Crystal, Symmetry, System, Theory, Remark, "Equilibrium activation energy for diffusion by the Sc vacancy mechanism, relative to its most stable site (Sc-rich limit) [eV]", "Equilibrium E_a for Al-vacancy-assisted diffusion from the ground-state site, Sc-rich [eV]", "Equilibrium E_a for Sc-vacancy-assisted diffusion from the ground-state site, Al-rich [eV]", "Equilibrium activation energy for diffusion by the Al vacancy mechanism, relative to its most stable site (Al-rich limit) [eV]"
ScAl, Pm-3m, "dissolved V, rich limits set by the pure elements or spontaneous vacancies, ignoring other compounds", RPBE on r2SCAN geometries, the same calculation in r2SCAN missed its lab check; this route is in doubt, 3.76, 2.98, 1.34, 4.02